DFT results

formula  functional  mass that the first step takes up as Mg [%]
CaBe2Ge2-type YIr2Si2  r²SCAN  9.2